{"formula": "SeO2", "sg": "#135", "case": "oxygen vacancy, 8h position, fractional coordinates 0.06, 0.83, 0", "xc": "r2SCAN+rVV10 with HSE06 band edges", "remark": "further charges may be stable; The perfect crystal gains by a distortion that a defect or a carrier set off in another calculation, so it is probably unstable at 0 K, and these numbers are for the undistorted form", "zero-phonon line (ZPL) for electron capture at q = +1 [eV]": 3.41, "reorganisation energy λ for electron capture by a centre of charge +1 [eV]": 0.91, "average phonon energy ⟨ħω⟩ for electron trapping at a defect of charge +1 [meV]": 52, "lower-bound Huang-Rhys factor for capture of an electron by the defect with charge +1": 17.5, "classical energy barrier to non-radiative electron capture by the defect in charge state +1 [eV]": 1.71, "luminescence peak if a centre of charge +1 captures an electron radiatively [eV]": 2.50}
{"formula": "4H-SiC", "case": "potassium dopant on a silicon site, site 2a: 0 0 0", "xc": "r2SCAN with HSE06 band edges", "zero-phonon line (ZPL) for electron capture at q = +1 [eV]": 1.87, "reorganisation energy λ for electron capture by a centre of charge +1 [eV]": 0.21, "average phonon energy ⟨ħω⟩ for electron trapping at a defect of charge +1 [meV]": 86, "lower-bound Huang-Rhys factor for capture of an electron by the defect with charge +1": 2.4, "classical energy barrier to non-radiative electron capture by the defect in charge state +1 [eV]": 3.29, "luminescence peak if a centre of charge +1 captures an electron radiatively [eV]": 1.66}
{"formula": "Li3SbO4", "sg": "P2/c", "case": "Li vacancy, site 2f at 0.5 0.89 0.25", "xc": "r2SCAN with HSE06 band edges", "remark": "further charges may be stable", "zero-phonon line (ZPL) for electron capture at q = 0 [eV]": 3.48, "reorganisation energy λ for electron capture by a centre of charge 0 [eV]": 1.39, "average phonon energy ⟨ħω⟩ for electron trapping at a defect of charge 0 [meV]": 63, "lower-bound Huang-Rhys factor for capture of an electron by the defect with charge 0": 22.3, "classical energy barrier to non-radiative electron capture by the defect in charge state 0 [eV]": 0.78, "luminescence peak if a centre of charge 0 captures an electron radiatively [eV]": 2.09}
{"formula": "BeGeN2", "sg": "#33", "case": "chromium dopant on a germanium site", "xc": "r2SCAN with HSE06 band edges", "no-phonon line energy for hole trapping by the defect in charge state -1 [eV]": 3.43, "Franck–Condon shift for hole capture at charge -1 [eV]": 0.73, "mean phonon energy ħω for hole capture at q = -1 [meV]": 84, "Huang–Rhys factor (lower bound) for hole capture in the -1 charge state": 8.7, "classical barrier for nonradiative hole capture in charge state -1 [eV]": 2.48, "PL peak position for radiative hole capture by the -1 charge state [eV]": 2.70}